Computed values

compound	case	theory	shortest nonbonded distance from adsorbate H to surface Mo [Å]
SiMe4 adsorbed on a free monolayer of MoS2, with one top S in 16 missing	undissociated, 0.72 molecules/nm²	r²SCAN+rVV10	3.45